DFT results

gas-phase abstraction reaction of ZrCl4 with SiCl3 to give ZrCl3 and SiCl4 by transition-state theory with Eckart tunneling on PW6B95-D3(BJ)//ωB97X-D3(BJ) (remark: not checked against measurements) => decadic logarithm of the reaction rate constant in cm³ per molecule per second at 100 °C in the high-pressure limit -17.0, decadic logarithm of the reaction rate constant in cm³ per molecule per second at 200 °C in the high-pressure limit -16.5, decadic logarithm of the reaction rate constant in cm³ per molecule per second at 300 °C in the high-pressure limit -16.2, decadic logarithm of the reaction rate constant in cm³ per molecule per second at 400 °C in the high-pressure limit -16.0
the reaction CH2CH2OH* → CHCH2OH* + H* on Ru(0001) by r2SCAN+rVV10//rev-vdW-DF2 (remark: the same calculation in rev-vdW-DF2 missed its lab check) => activation energy from the adsorbed reactant 0.36 eV
Ti(0001) with its terrace covered by 0.8 Cl per nm², etch step *TiCl + *Cl → TiCl2(g) (the Ti is an adatom, and takes Cl from the terrace), 1.19 nm² cell by RPBE//r2SCAN+rVV10 (remark: not checked against measurements; its electronic state is in doubt; r2SCAN+rVV10's magnetism here may be an artefact; the open-shell product is less sure) => ΔE to the separated products 3.58 eV, product desorption energy 3.38 eV, desorption energy of the gaseous product from its lowest adsorbed form found 3.66 eV
aqueous cleavage of the Hf-O bond of Hf(OH)3-OY(OH)2(H2O) (a cluster model of doped or mixed HfO2) by OH⁻, 3 further explicit waters, etchant at 1 mol/L, hydrolysis by ωB97M-V/C-PCM//B3LYP-D4 (remark: this method missed its lab check; includes the metal's uptake of water; the metal may hold too few waters; forms with a further bridge, which can be much lower, were left out) => relative Gibbs energy of the pre-reactive complex (25 °C, separated reactants as zero) -180.0 kJ/mol, free energy barrier to Hf–O bond breaking measured from the isolated reactants at 25 °C -99.3 kJ/mol, ΔG of the product complex vs. separated reactants (25 °C) -100.4 kJ/mol
Ag_Si in NiSi2(111) (Si termination, depth 4.6 Å) by rev-vdW-DF2 => height h of Ag above the top atoms of the bare surface -4.60 Å, displacement Δr of Ag from its nominal lattice site 0.02 Å, nearest Ag–Ni separation 2.51 Å, nearest Ag–Si separation 2.67 Å, Ag Bader charge -0.20 e, Δr_max (host atoms) 0.20 Å
HF adsorbed on a bare TiN(100) slab, coverage 0.86 per nm², reacted: split into F (on Ti) and H (on Ti), 1 F-H bond opened by vdW-DF2 => shortest F_ads–Ti_surf bond distance 1.84 Å
amorphous InGaZnO4 of low density (5.24 g/cm³), O atom (bonded to 1 In and 2 Zn; to 2 In and 2 Zn without the defect; 1.74 Å from the defect) at an O vacancy holding two H (charge +2; as one H on metal and a hydroxyl; the missing O was bonded to 2 In and 2 Zn; nearest metals Zn at 1.9 Å, Zn at 2.0 Å, In at 2.3 Å, In at 2.7 Å and Ga at 3.5 Å) by LAK on r2SCAN geometries (remark: such values missed their lab check; a learned potential made the glass; the sign means little, as η is near 1) => C_Q (e²qQ/h) of ¹⁷O 3.74 MHz
*CH3CHNCH3 → *CH3CNCH3 + *H on the Al/Ni-terminated NiAl(110) facet by RPBE//rev-vdW-DF2 => activation energy from the adsorbed reactant 1.02 eV, energy of the activated complex relative to the reactant in the gas phase 0.78 eV